Crystal  Symmetry  Case  Functional  Remark  Result
h-BN  P63/mmc  Gd on B's site  r2SCAN+rVV10  -  number of unpaired electrons outside 4f shells in charge state +1 1; number of unpaired electrons outside 4f shells in charge state 0 0.0; number of unpaired electrons outside 4f shells in charge state -1 1
LiNbO3-type lithium metatantalate  -  gadolinium substitutional on lithium  r²SCAN  -  number of unpaired electrons outside 4f shells in charge state +2 0.0; number of unpaired electrons outside 4f shells in charge state +1 1
polar orthorhombic zirconium oxide  -  erbium substitutional on zirconium  r²SCAN  -  number of unpaired electrons outside 4f shells in charge state +1 0.0; number of unpaired electrons outside 4f shells in charge state 0 1; number of unpaired electrons outside 4f shells in charge state -1 0.0
4H-carborundum  -  gadolinium substitutional on silicon, at the 2a Wyckoff position with 4 C nearest neighbours, average distance 1.88 Å  r²SCAN  the spin is unsure  number of unpaired electrons outside 4f shells in charge state +1 2; number of unpaired electrons outside 4f shells in charge state 0 1; number of unpaired electrons outside 4f shells in charge state -1 0.0
C-type dysprosium(III) oxide  -  molybdenum substitutional on dysprosium, at the 8a Wyckoff position with 6 O nearest neighbours, average distance 2.28 Å  r²SCAN  the spin is unsure  number of unpaired electrons outside 4f shells in charge state +3 0.0; number of unpaired electrons outside 4f shells in charge state +2 1; number of unpaired electrons outside 4f shells in charge state +1 2; number of unpaired electrons outside 4f shells in charge state 0 3; number of unpaired electrons outside 4f shells in charge state -1 2
cubic diamond (carbon)  -  substitutional gadolinium  r²SCAN  the spin is unsure  number of unpaired electrons outside 4f shells in charge state +2 1; number of unpaired electrons outside 4f shells in charge state 0 1; number of unpaired electrons outside 4f shells in charge state -1 0.0